According to PET-OMat-S (machine-learned potential), Ag3Au3Cu (Imm2) has a GH of 20.96 GPa, a Young's modulus (Voigt–Reuss–Hill average) of 59.20 GPa, a largest normal-mode wavenumber at the simulation cell's Brillouin-zone center of 155.8 cm-1, a polycrystalline Poisson's ratio ν (Hill average) of 0.412, a longitudinal acoustic velocity (polycrystalline average) of 3.211 km/s and a polycrystalline shear wave velocity of 1.241 km/s.
According to DFT (PBEsol), LuGaB2O6 (R-3) has a GH of 82.71 GPa, a Young's modulus (Voigt–Reuss–Hill average) of 214.8 GPa, a C11 of 354.3 GPa and a C12 of 138.6 GPa.
According to PET-OMAD-S (machine-learned potential), TiRuRhAl (F-43m) has a GH of 116.8 GPa, a Young's modulus (Voigt–Reuss–Hill average) of 294.7 GPa, a C11 of 371.6 GPa, a C12 of 122.5 GPa, a C44 of 112.0 GPa and a polycrystalline Poisson's ratio ν (Hill average) of 0.261.
According to DFT (PBEsol), TaNbAs4 (P1) has a GH of 101.2 GPa, a Young's modulus (Voigt–Reuss–Hill average) of 245.5 GPa, a polycrystalline Poisson's ratio ν (Hill average) of 0.213, a longitudinal acoustic velocity (polycrystalline average) of 5.558 km/s, a polycrystalline shear wave velocity of 3.357 km/s and an elastic Debye temperature θD of 424.2 K.
At the SevenNet-0 (machine-learned potential) level, Ti4TaV3N4 (I4mm) shows a GH of 83.91 GPa, a Young's modulus (Voigt–Reuss–Hill average) of 219.3 GPa, a largest normal-mode wavenumber at the simulation cell's Brillouin-zone center of 606.0 cm-1, a polycrystalline Poisson's ratio ν (Hill average) of 0.307, a longitudinal acoustic velocity (polycrystalline average) of 6.586 km/s and a polycrystalline shear wave velocity of 3.479 km/s.
At the r2SCAN meta-GGA level, Rb4NaAgLi2Te4 (I-42m) shows a GH of 10.25 GPa, a Young's modulus (Voigt–Reuss–Hill average) of 26.30 GPa, a largest normal-mode wavenumber at the simulation cell's Brillouin-zone center of 271.8 cm-1, a polycrystalline Poisson's ratio ν (Hill average) of 0.283, a longitudinal acoustic velocity (polycrystalline average) of 2.889 km/s and a polycrystalline shear wave velocity of 1.591 km/s.
According to PET-OMAD-S (machine-learned potential), Mg3La3Ir2Au (P-62m) has a GH of 27.12 GPa, a Young's modulus (Voigt–Reuss–Hill average) of 72.54 GPa, a C11 of 103.1 GPa, a C12 of 48.87 GPa, a C13 of 63.89 GPa and a C33 of 116.0 GPa.
According to SevenNet-l3i5 (machine-learned potential), ordered Mg0.25Zn0.75Se0.375S0.125Te0.5 (Fmm2) has a GH of 19.54 GPa, a Young's modulus (Voigt–Reuss–Hill average) of 51.72 GPa, a largest normal-mode wavenumber at the simulation cell's Brillouin-zone center of 286.9 cm-1, a mixing energy relative to MgZn3Se2Te2 and MgZn3S2Te2 in the Pmm2 structure of 4.895 meV per atom, a polycrystalline Poisson's ratio ν (Hill average) of 0.324 and a longitudinal acoustic velocity (polycrystalline average) of 3.999 km/s.